Calculated properties

## rubidium silver fluoride (RbAg2F5) in C2/c, #15
HSE06 results
calculated band gap: 2.54 eV

## La-Ag-Bi compound LaAgBi2 in P4/nmm, #129
r²SCAN+rVV10 results
permittivity at 633 nm (ε1): 9.6
permittivity at 633 nm (ε2): 20

## Ca-Ni-Cu-Ga compound Ca2NiCuGa in Imm2, #44
r2SCAN results
bulk modulus: 58 GPa

## TiPd8Cu2 in C2/m
r2SCAN results
shear modulus: 58.4 GPa
Young's modulus: 158 GPa
Poisson ratio: 0.35
density: 10.8 g/cm³
hydrostatic bulk modulus: 182 GPa
universal anisotropy index: 1.6

## silver titanium chloride (Ag6TiCl12) in R-3, #148
r²SCAN+rVV10 results
states at the Fermi level: 0.48 per eV per atom

## ordered Zr2Ga2.5Al0.5 in P4/m, #83
r2SCAN results
unscreened plasma energy of free electrons: 3.67 eV
least unscreened plasma energy over polarisations: 3.13 eV
lowest plasmon: 16.01 eV
sunlight absorbed by an opaque piece: 44 %
daylight through a 10 nm film: 21 %
width of hyperbolic range: 0.00 eV

## Fe4OF6 in P4_2/nmc, #137
r²SCAN+U results
bulk over shear modulus: 3.32
longitudinal sound speed: 6.11 km/s
transverse sound speed: 2.83 km/s
mean sound speed: 3.19 km/s
Debye temperature: 423 K
minimum lattice thermal conductivity: 1.3 W/(m K)

## lanthanum nickel silver phosphide (La2Ni4AgP3) in P-4m2, #115
r2SCAN results
unscreened plasma energy of free electrons: 3.28 eV
least unscreened plasma energy over polarisations: 1.90 eV
lowest plasmon: 14.99 eV
sunlight absorbed by an opaque piece: 50 %
daylight through a 10 nm film: 29 %
width of hyperbolic range: 0.00 eV

## Pd2Cu2P in Ccc2
r2SCAN results
states at the Fermi level per eV per atom of its element (Pd 4d): 0.29
states at the Fermi level per eV per atom of its element (Cu 3d): 0.15
states at the Fermi level per eV per atom of its element (P 3p): 0.51

## C30H24N10O2 in P-1
r²SCAN+rVV10 results
nearest neighbours (H–O): 1.00 Å
nearest neighbours (H–N): 1.03 Å
nearest neighbours (C–H): 1.08 Å
nearest neighbours (C–N): 1.33 Å
nearest neighbours (C–O): 1.36 Å

## terbium palladium phosphide (Tb3Pd7P4) in C2/m, #12
r2SCAN results
resistivity times mean free path along worst axis: 37.0 ×10⁻¹⁶ Ω m²

## Ta-Fe-Co compound TaFeCo in Imma, #74
r2SCAN results
colour CIELAB (L*): 81
colour CIELAB (a*): 0.00
colour CIELAB (b*): 1
colour CIELAB (C*): 1

## calcium iron tin oxide (Ca3Fe6Sn2O16) in Pm, #6, 119Sn nuclear gamma resonance (NGR) spectrum
r2SCAN results
mean isomer shift against CaSnO3 or SnO2: 0.23 mm/s

## Na5Sn2 in R-3m
r2SCAN results
permittivity at 633 nm (ε1): 13
permittivity at 633 nm (ε2): 17

## Hf-Nb-Mo compound HfNbMo2 in Fm-3m, #225
r2SCAN results
calculated band gap: 0.00 eV

## LaC2AtO6 in C2/c, #15
r2SCAN results
hole mass (along b): 3.3 m_e
hole mass (at 2° from a): 3.3 m_e
hole mass (at 2° from the normal to the ab plane): 17 m_e